DFT results

We ran r²SCAN on BiGaO3 (space group Pmc21) (remark: signs depend on the cell's orientation) and found that its piezoelectric charge coefficient d15 is 82.5 pC/N, its piezoelectric charge coefficient d24 is 26.3 pC/N, its piezoelectric charge coefficient d31 is -7.4 pC/N, its piezoelectric charge coefficient d32 is 4.3 pC/N and its piezoelectric charge coefficient d33 is 22.8 pC/N.